## Ru substituting for Al at the (211) twin boundary of θ-CuAl2, 1.36 solute atoms per nm²
PBEsol results
remark: not checked against measurements; may include another fault beside the boundary
segregation energy relative to the equivalent site in bulk CuAl2 (negative if bound), most stable site: -1.03 eV

## ZnSe (zinc selenide), Ga(Zn) center, charge +1, no free-carrier scattering, 1e20 defects/cm³
HSE06 (partly with r2SCAN force constants) + T-matrix and Boltzmann transport results
remark: the same calculation in r2SCAN missed its lab check on dopants that give free carriers; the defect's scattering is probably a little low
phononic thermal conductivity k_ph at 200 K: 25.4 W/m·K
phononic thermal conductivity k_ph at 400 K: 11.9 W/m·K
phononic thermal conductivity k_ph at 600 K: 7.32 W/m·K

## InP (indium phosphide), C(P)-P(In) associate, charge 0, spin 1/2, about Cs symmetry, nucleus: In with 4 P at 2.56 to 2.58 Å, 2.58 Å from the atom with the most spin
DD-PBE0 on HSE06 geometries results
remark: the isotropic part lacks core polarization
¹¹⁵In isotropic hyperfine constant: 234 MHz
anisotropic ¹¹⁵In hyperfine interaction constant b (A∥ = a + 2b): 11.9 MHz

## cubic ordered ZnSe0.25S0.75 (space group P-43m), Nb(Zn) center, an ordered alloy
HSE06 results
remark: less sure for a partly filled d or f shell; the host's gap may be too narrow
(+2/+1) charge transition level above the VBM: 0.68 eV
(+2/+1) charge transition level below the CBM: 2.36 eV
(+1/0) charge transition level above the VBM: 2.51 eV
(+1/0) charge transition level below the CBM: 0.52 eV

## one Ca atom on a free-standing octahedral (1T) PtS2 monolayer missing one S atom from the upper face and a nearest S atom from the lower face
r2SCAN+rVV10 results
remark: this method missed its lab check; the empty opening is metastable
adsorption energy at the most stable site, relative to the isolated atom (positive = bound): 5.30 eV
transition-state energy for penetration relative to the free atom: -2.96 eV
energy at the most stable site relative to bulk Ca: -3.06 eV
E_f of the penetration transition state (μ_Ca = bulk Ca): -0.73 eV
most favorable site energy, adatom on the perfect sheet as reference: -2.19 eV
E_TS for penetration vs. adatom on the pristine sheet: 0.14 eV

## amorphous InZnO_x (In/Zn = 5/1), In atom (bonded to 6 O; 2.97 Å from the defect) at interstitial H (charge +1; as a hydroxyl; nearest metals Zn at 2.4 Å, In at 2.6 Å, In at 2.7 Å, In at 2.8 Å and Zn at 2.8 Å)
LAK on r2SCAN geometries results
remark: such values missed their lab check, which had only other elements; a learned potential made the glass; the sign means little, as η is near 1
¹¹⁵In quadrupolar coupling constant C_Q: 112 MHz

## bare Al(111), ordered monolayer of the alkyne C12H5F17 (R-C≡CH → RCC* + ½ H2, R = 1H,1H,2H,2H-perfluorodecyl), 2.42 molecules per nm², 1 per cell
BEEF-vdW on rev-vdW-DF2 geometries results
remark: this kind of calculation missed its lab check; such changes were mostly too negative; a thicker slab binds a little more weakly
Φ_coated − Φ_uncoated: 0.15 eV

## bare Rh(111), band of the symmetric Rh-N stretch of NH bonded to N and two Rh (mixed with the skeletal bend at NH bonded to N and two Rh; skeletal bend at Rh bonded to N and 9 Rh; one mode per cell) at the reacting site after the step N2H4 → NHNH2* + H* (N2H4 dissociates at a bond to H), 1.0 nm² cell
r2SCAN+rVV10 results
remark: such values missed their lab check in r2SCAN+rVV10; the product may have lower forms
harmonic wavenumber: 501 cm^-1
harmonic frequency of the deuterated isotopologue (D replacing H): 466 cm^-1

## β-Ga2O3 (space group C2/m), Al on Ga's site next to Si on Ga's site, charge +1, at a 6-fold site of Ga and a 4-fold site of Ga, Cs symmetry, local vibrational mode: the highest of 4, mainly a stretch of O-Si
HSE06 at r2SCAN's lattice results
remark: its lab check passed, but had no case like this
harmonic wavenumber: 903 cm^-1

## gas-phase reaction RuCl4 + HI → RuCl3I + HCl
r2SCAN-D4//ωB97X-D3(BJ) results
remark: the same calculation in ωB97M-V missed its lab check on transition metals' reaction enthalpies; a ground state's spin is unsure
H(products) − H(reactants) at 298 K: -37.8 kJ/mol

## hexagonal Pd2Si (palladium silicide) (space group P-62m), Bi(Si) center, the lowest of the inequivalent sites
r2SCAN results
q_Bader(Bi): 0.55 e
Bi magnetic moment: 0 μ_B
trace of the relaxation volume tensor: 15.3 Å3
d_min(Bi-Pd): 2.61 Å

## B penetration into NiSi(010) (Ni/Si termination), axes b < a < c, 1.7 B atoms/nm², from its most stable site on the surface to that up to 2.15 Å deep
RPBE on rescaled rev-vdW-DF2 geometries results
remark: not checked against measurements
zero-point-exclusive overall barrier height: 1.21 eV

## the aqueous cleavage of the Hf-O bond of Hf(OH)3-OAl(OH)2(H2O) (a cluster model of doped or mixed HfO2) by HF with H3O⁺, 3 further explicit waters, etchant at 1 mol/L, its parts already together, a path on which the metal first binds the new group
r2SCAN-D4/SMD//B3LYP-D4 results
remark: this method missed its lab check; includes the metal's uptake of water; the metal may hold too few waters; forms with a further bridge, which can be much lower, were left out
relative Gibbs energy of the pre-reactive complex (25 °C, separated reactants as zero): -118.0 kJ/mol
relative Gibbs energy of TS1 (Hf-F formation, 25 °C, separated reactants taken as zero): -71.1 kJ/mol

## HfO2 (polar orthorhombic Pca2₁) doped with Gd on 6.25% of the cation sublattice and charge-balanced by vacancies on 1.56% of O sites, clamped to the polar phase's (111) plane at +3% biaxial strain, in its own lowest orientation, one quasi-random Hf30Gd2O63 cell
PBEsol results
remark: not checked against measurements
energy difference from the polar Pca2_1 film, E − E_film(Pca2_1): 0.0 meV per formula unit

## amorphous phase of In-Ga-Zn-O with 1:1:2 cation stoichiometry, O atom (neighbours Ga at 1.88 Å (which has 4 O), Ga at 1.91 Å (3 O), Zn at 2.01 Å (4 O); 5.33 Å from the defect) at an O vacancy holding one H (charge 0; as H on metal; the missing O was bonded to 2 Ga and 1 Zn; nearest metals Ga at 1.5 Å, Zn at 2.0 Å, In at 3.0 Å, Zn at 3.2 Å and Zn at 3.3 Å)
r2SCAN results
remark: not checked against measurements; a learned potential made the glass; this form is never the stable one in HSE06
isotropic hyperfine interaction constant of the ¹⁷O nucleus: -102 MHz
¹⁷O HFC tensor principal value of least magnitude: -92.0 MHz
principal ¹⁷O hyperfine coupling constant of intermediate magnitude: -92.0 MHz
¹⁷O hyperfine tensor eigenvalue of greatest magnitude: -121 MHz

## the reaction Co(iPr-amd)2* → Co(CH3CH(CH3)NC(CH3)NC(CH3)CH3)(iPr-amd)* + H* on Co/Si-terminated CoSi(100) precovered with 3.8 I per nm², 1.56 nm² cell, iPr-amd: N,N'-diisopropylacetamidinate
r2SCAN+rVV10//rev-vdW-DF2 results
remark: the same calculation in rev-vdW-DF2 missed its lab check on clean surfaces' barriers; the energy of spin polarization is rev-vdW-DF2's; the program warned about an electronic state; the search may have missed a lower arrangement of the layer; the slab's lower magnetic state isn't used; may be off by tenths of an eV, from the treatment of spin; may be bound too weakly, as this method favours another spin; it binds differently on the clean surface
ΔΔE_TS (covered − clean, each vs. gas phase): 2.25 eV

## adsorbate-free Cu (111) facet, surface Cu atom (bonded to 9 Cu, and to Ta of the adsorbate; 0.1 Å below the adsorbate-free surface's top heavy atom) beside the adsorbed product of the step TaCl5 → TaCl4* + Cl*, coverage 1.14 per nm²
RPBE ΔSCF on r2SCAN+rVV10 geometries results
remark: its lab check passed, but had no case like this; the product may have lower forms
Cu 2p3/2 BE (vs. E_F, one-point calibration to experiment): 933.22 eV
binding energy offset of the copper 2p3/2 photoemission peak from the substrate's own peak: 0.41 eV

## amorphous InGaO_x (In/Ga = 1/2), O atom (bonded to 1 In and 2 Ga; 2.65 Å from the defect) at interstitial H (charge +1; as a hydroxyl; nearest metals Ga at 2.2 Å, Ga at 2.4 Å, Ga at 2.7 Å, Ga at 2.7 Å and Ga at 2.8 Å)
r2SCAN results
remark: not checked against measurements; a learned potential made the glass; includes a lasting rearrangement of the glass; without the cell's charged background, about 0.2 eV higher per unit of positive charge; with the core hole its sign may differ
initial-state oxygen 1s core-electron binding energy minus its mean value in the film without defects: 0.48 eV
initial-state O 1s core-level binding energy shift relative to the same atom in the defect-free structure: 0.01 eV

## amorphous In-Ga-Zn oxide (In:Ga:Zn = 1:1:4), H atom (neighbours In at 1.78 Å (which has 4 O), In at 2.12 Å (4 O), Zn at 2.19 Å (4 O); nearest O at 2.26 and 2.66 Å) at an O vacancy with one H 2.5 Å away (charge 0; as H on metal; the missing O was bonded to 1 In, 1 Ga and 2 Zn; the metals nearest to the vacant site are Ga at 1.8 Å, Zn at 2.1 Å, In at 2.4 Å, Zn at 2.5 Å and Ga at 3.3 Å)
LAK on r2SCAN geometries results
remark: a learned potential made the glass; this form is never the stable one in HSE06
s contribution to the local spin moment in the PAW sphere: 0.010 electrons

## TiN(001)/a-ZrO2/TiN(001) stack with 5.2 extra O atoms per nm², Zr atom (bonded to 5 O at 2.06 to 2.33 Å and 2 N at 2.09 to 2.73 Å; bonded to the added N; 2.7 Å into the amorphous ZrO2 from the electrode's outer plane) at N on O's site (2.0 Å into the amorphous ZrO2 from the electrode's outer plane) in a stack
LAK ΔSCF on r2SCAN geometries results
remark: atoms' shifts narrowly missed their lab check; one small model of the interface; without the defect, a final state screened by an electron from the metal, up to 1 eV under the poorly screened one
defect-induced shift in the Zr 3d binding energy of the same atom: -0.42 eV

## amorphous phase of In-Ga-Zn-O with 1:3:6 cation stoichiometry, O atom (bonded to 1 In and 2 Zn; to 1 In and 3 Zn without the defect; 2.73 Å from the defect) at an O vacancy (charge +2; the missing O was bonded to 1 Ga and 3 Zn; nearest metals Zn at 2.2 Å, Ga at 2.3 Å, Zn at 2.5 Å, Zn at 2.6 Å and Ga at 3.1 Å)
r2SCAN results
remark: such values missed their lab check; a learned potential made the glass; includes a lasting rearrangement of the glass
¹⁷O C_Q: 4.36 MHz
electric field gradient asymmetry parameter: 0.17

## single In adatom at a close-packed step of W(110)
transition-state theory on r2SCAN+rVV10 results
remark: this method missed its lab check on barriers; the slab's magnetism may be an artefact
jump rate per path over the step edge to the lower terrace at 25 °C: 6200 s⁻¹
jump rate per path over the step edge to the lower terrace at 100 °C: 330000 s⁻¹
jump rate per path over the step edge to the lower terrace at 250 °C: 3e+07 s⁻¹
jump rate per path over the step edge to the lower terrace at 400 °C: 3.7e+08 s⁻¹

## second intermediate in the aqueous cleavage of the Si-Si bond of SiH2-SiH2 in the ring SiH2(SiH2)5 (a cluster model of amorphous silicon) by HF2⁻, 3 further explicit waters, etchant at 1 mol/L, associative path; at this point: with the bond broken and a new group on the center
ωB97M-V/SMD//B3LYP-D4 results
Si–Si(leaving group) Wiberg bond index: 0.06
IAO charge on the central Si atom: 0.85 e
IAO charge q(Si) of the leaving atom: -0.28 e
Si-F Wiberg bond order (new bond): 0.55

## Pbca HfO2 with 6.25% La on the cation sublattice, charge-compensating vacancies on 1.56% of O sites and plane-by-plane dopant filling of adjacent cation planes perpendicular to the polar phase's b axis, stress-free, Hf30La2O63 cell
PBEsol results
remark: not checked against measurements
calculated band gap E_g (counting any defect levels): 3.89 eV